Simulation summary

At the PET-OMAD-S (machine-learned potential) level, PtSi2Ti(100) (No. 31) (6.0 Å thick film) shows a surface energy of 1.3 J/m^2.
In the lab, Pd (fcc, Fm-3m) shows a mean surface energy of 2.1 J/m². According to MEAM (force field), hexagonal close-packed Pd(0001) (4.6 Å thick film) has a surface energy of 1.4 J/m^2.